First-principles data

HSE06 hybrid DFT gives near-interface H interstitial in the m-HfO2(001)/a-SiO2 stack (at a depth of 2.3 Å from interface 2 in m-HfO2, coordination 1 O at q = +1, 2 Hf at q = -1) (remark: one site in one model; a metastable level; its depth differs with its charge; this method missed its lab check; includes rebonding) an ε_opt(0→-1) above the m-HfO2 VBM of 4.87 eV, an E_rel (q: 0 → -1, after the vertical transition) of 2.63 eV, an ε_opt(-1→0) above the m-HfO2 VBM of 0.31 eV, an E_rel (q: -1 → 0, after the vertical transition) of 1.93 eV and a mass-weighted displacement ΔQ between charge states 0 and -1 of 11.9 amu^½ Å.